First-principles data

magnesium diffusion along the (11$\bar{2}$1)[1$\bar{1}$00] symmetric tilt grain boundary in hexagonal close-packed ruthenium / RPBE (remark: the same calculation in r2SCAN missed its lab check) / solute segregation energy from the preferred site in bulk ruthenium (negative for binding) -0.56 eV